crystal & system & theory & remark & Bader effective charge of the La being attacked [e] & QTAIM charge of the leaving O atom [e] & partial charge (Bader) on the molecule's O [e] & Bader charge on the transferred H atom [e] \\
\hline
a-La2Si2O7 & reaction La-O + H2O → La-OH + H-O of one molecule with one La-O bond, at one 2.51 Å bond picked as typical, with the attacked La bonded to 7 O, and the leaving O to 1 Si and 2 La at angles of 97° and 136° to the bond, in the product & r2SCAN+rVV10 & a learned potential made the glass; other bonds change too & 2.19 & -1.50 & -1.30 & 0.67 \\